Computed values

Formula & System & Theory & Remark & Initial-state contribution to the Ge 2p XPS binding-energy shift from the pristine crystal, averaged over 2 atoms 1.9 Å from the defect centre [eV] & Initial-state contribution to the Ge 2p XPS binding-energy shift from the pristine crystal, averaged over 2 atoms 3.1 Å from the defect centre [eV] & ΔE$_{B}$(Ge 2p) w.r.t. perfect bulk (initial-state approx., 1 atom, 3.2 Å from defect center) [eV] & ΔE$_{B}$(Ge 2p) w.r.t. perfect bulk (initial-state approx., 1 atom, 3.3 Å from defect center) [eV] & Initial-state contribution to the Ge 2p XPS binding-energy shift from the pristine crystal, averaged over 2 atoms 3.4 Å from the defect centre [eV] & Initial-state contribution to the Ge 2p XPS binding-energy shift from the pristine crystal, averaged over 2 atoms 3.9 Å from the defect centre [eV] \\
\hline
germanium (Ge) & point defect F$_{\mathrm{i}}$, at the experimental lattice parameters, charge state +1 & DFT-r2SCAN & such values missed their lab check; one k-point can split like atoms by about 0.3 eV & 0.85 & 0.17 & 0.18 & 0.19 & 0.22 & 0.27 \\